tetragonal HfO2, vanadium-for-hafnium substitution, with the pure elements as reservoirs | r2SCAN with HSE06 band edges (remark: not checked against measurements) | formation energy ΔEf with the Fermi level at the center of the bandgap: 3.94 eV | most stable charge state with the Fermi level at midgap: -1 e
bixbyite La2O3, nitrogen interstitial (N_i), with the pure elements as reservoirs | rev-vdW-DF2 with HSE06 band edges (remark: a lower state may be missing; not checked against measurements) | formation energy ΔEf with the Fermi level at the center of the bandgap: 3.02 eV | most stable charge state with the Fermi level at midgap: -1 e
cubic Sc2O3 in Ia-3, barium-for-scandium substitution (Ba_Sc), on the 8a site with 6 O neighbours at a mean 2.12 Å, with the pure elements as reservoirs | r2SCAN with HSE06 band edges (remark: not converged with the cell's size; not checked against measurements) | formation energy ΔEf with the Fermi level at the center of the bandgap: 5.23 eV | most stable charge state with the Fermi level at midgap: -1 e
rhombohedral BaTiO3, antimony-for-titanium substitution (Sb_Ti), with the pure elements as reservoirs | DFT-HSE06 (remark: a hybrid suits this metal reservoir poorly; not checked against measurements) | formation energy ΔEf with the Fermi level at the center of the bandgap: 5.17 eV | most stable charge state with the Fermi level at midgap: 1 e | defect formation energy of the +1 charge state for EF at the valence band edge: 3.09 eV | defect formation energy of the 0 charge state for EF at the valence band edge: 6.59 eV
wurtzite ZnO in P63mc, silicon-for-oxygen substitution (Si_O), with the pure elements as reservoirs | rev-vdW-DF2 with HSE06 band edges (remark: an unsure finite-size correction; not checked against measurements) | formation energy ΔEf with the Fermi level at the center of the bandgap: 2.85 eV | most stable charge state with the Fermi level at midgap: 4 e
cubic Ga7AlAs8 in F-43m, sodium-for-aluminum substitution (Na_Al), an ordered alloy, with the pure elements as reservoirs | rev-vdW-DF2 with HSE06 band edges (remark: not checked against measurements) | formation energy ΔEf with the Fermi level at the center of the bandgap: 2.53 eV | most stable charge state with the Fermi level at midgap: -2 e
monoclinic ScAl7N8 in Cm, lithium interstitial (Li_i), an ordered alloy, with the pure elements as reservoirs | rev-vdW-DF2 with HSE06 band edges (remark: a lower state may be missing; not checked against measurements) | formation energy ΔEf with the Fermi level at the center of the bandgap: 0.66 eV | most stable charge state with the Fermi level at midgap: 1 e
orthorhombic MgZnO2 in Pmc21, cerium-for-magnesium substitution (Ce_Mg), an ordered alloy, with the pure elements as reservoirs | rev-vdW-DF2 with HSE06 band edges (remark: an unsure finite-size correction; not checked against measurements) | formation energy ΔEf with the Fermi level at the center of the bandgap: -1.47 eV | most stable charge state with the Fermi level at midgap: 2 e
tetragonal Al2SbAs in P-4m2, carbon interstitial (C_i), an ordered alloy, with the pure elements as reservoirs | DFT-HSE06 (remark: a lower state may be missing; not checked against measurements) | formation energy ΔEf with the Fermi level at the center of the bandgap: 3.94 eV | most stable charge state with the Fermi level at midgap: 0.00 e | defect formation energy of the +1 charge state for EF at the valence band edge: 3.77 eV | defect formation energy of the 0 charge state for EF at the valence band edge: 3.94 eV | defect formation energy of the -1 charge state for EF at the valence band edge: 4.89 eV
stibnite Sb2S3 in Pnma, interstitial B, with the pure elements as reservoirs | rev-vdW-DF2 with HSE06 band edges (remark: a lower state may be missing; not checked against measurements) | formation energy ΔEf with the Fermi level at the center of the bandgap: 0.36 eV | most stable charge state with the Fermi level at midgap: 1 e
tetragonal GaAlSb2 in P-4m2, tin-for-aluminum substitution (Sn_Al), an ordered alloy, with the pure elements as reservoirs | DFT-HSE06 (remark: not checked against measurements) | formation energy ΔEf with the Fermi level at the center of the bandgap: 0.85 eV | most stable charge state with the Fermi level at midgap: 1 e | defect formation energy of the +1 charge state for EF at the valence band edge: 0.31 eV
rhombohedral LaAlO3, indium-for-lanthanum substitution (In_La), with the pure elements as reservoirs | r2SCAN with HSE06 band edges (remark: not checked against measurements) | formation energy ΔEf with the Fermi level at the center of the bandgap: 6.71 eV | most stable charge state with the Fermi level at midgap: 0.00 e